First-principles data

## Cl-loss step SiClN(C(CH3)(NCH3))(CH3)* → SiN(C(CH3)(NCH3))(CH3)* + Cl* on the mixed Sc/Si-terminated ScSi(010) slab (axes c < a < b)
harmonic transition-state theory on RPBE//rev-vdW-DF2 results
remark: no saddle was found on the path
200 °C forward rate constant, log10(k/s⁻¹): 12.9
300 °C forward rate constant, log10(k/s⁻¹): 13.0
400 °C forward rate constant, log10(k/s⁻¹): 13.1
log10 kb (s⁻¹ per site, unit coverages) at 300 °C: 0.8

## a-In–Ga–Zn–O with cation ratio In:Ga:Zn = 2:1:1, O atom (neighbours Ga at 1.85 Å (which has 4 O), Zn at 1.91 Å (4 O), In at 2.23 Å (5 O), In at 2.24 Å (6 O); 3.13 Å from the defect) at an O vacancy (charge +2; the missing O was bonded to 1 In and 2 Ga; nearest metals Ga at 1.7 Å, Ga at 2.2 Å, In at 2.3 Å, Zn at 3.1 Å and In at 3.3 Å)
r2SCAN with half a core hole results
remark: such values missed their lab check; a learned potential made the glass; includes a lasting rearrangement of the glass
O K-edge NEXAFS onset shift referenced to the same atom without the defect: 0.28 eV
O K-edge XAS spectral centroid relative to that of the same atom in the absence of the defect: 0.03 eV

## amorphous gallium zinc oxide with an atomic Ga:Zn ratio of 2:1, Zn atom (bonded to 4 O; 3.96 Å from the defect) at an O vacancy holding one H (charge -1; as H on metal; the missing O was bonded to 2 Ga and 1 Zn; nearest metals Ga at 1.4 Å, Zn at 1.8 Å, Ga at 2.2 Å, Ga at 3.1 Å and Ga at 3.2 Å)
r²SCAN results
remark: such values missed their lab check; a learned potential made the glass; metals trap two of the electrons
⁶⁷Zn quadrupolar coupling constant C_Q: 14.4 MHz
EFG asymmetry parameter η: 0.69

## C2H4 adsorbed on the clean MgO(100) surface, adsorbed without dissociation, 0.71/nm²
r2SCAN+rVV10 results
adsorbate net charge from Bader analysis: -0.03 e
vacuum level shift upon adsorption: -0.08 eV

## Ga–P bond cleavage in Ga(OH)2(H2O)-PH2 (a cluster model of GaP) by H3PO4 in aqueous solution, 1 M etchant, 3 more waters treated explicitly, bond from the metal to the incoming group forms first
r2SCAN-D4/SMD//B3LYP-D4 results
remark: this method missed its lab check; includes the metal's uptake of water; the metal may hold too few waters
ΔG(separated reactants → TS2) at 25 °C (H transfer): 3.5 kJ/mol

## α-cristobalite SiO2(101) with 4.9 Q³ silanols/nm², C atom (in C7H11NZr; bonded to 3 H and N; one of 2 alike) of the adsorbed product of the step O-Zr(C5H5)(NMe2)2* + H → O-Zr(C5H5)(NMe2)* + HNMe2 (earlier: ZrCp(NMe2)3 binds at O-H and loses NMe2 as HNMe2), coverage 0.61 × 10¹⁴ cm⁻²
r2SCAN ΔSCF on r2SCAN+rVV10 geometries results
remark: not checked against measurements; the product may have lower forms
C 1s BE shift vs. C bonded to 3 H and N in ZrCp(NMe2)3(g): -0.39 eV
initial-state part of the C 1s shift (relative to C bonded to 3 H and N in gaseous ZrCp(NMe2)3): 0.25 eV

## tetragonal WSi2 in I4/mmm, point defect Si_i
r²SCAN results
remark: not checked against measurements
activation volume of migration along the c axis: 7.3 Å^3
harmonic TST attempt frequency (Vineyard) for hops along c: 1.3 THz
unstable-mode frequency (magnitude) at the saddle point for diffusion along [001]: 3.4 THz

## 4H-SiC, V_Si-P_Si complex, h and k Si sites, moment 3 μB for q = 0 and 2 μB for q = -1, metastable structure for q = 0
r²SCAN results
remark: such values missed their lab check
FWHM at 0 K of the luminescence from electron capture by a centre of charge 0: 0.34 eV
0 K emission peak width (FWHM) for capture of a VBM hole by the -1 charge state: 0.34 eV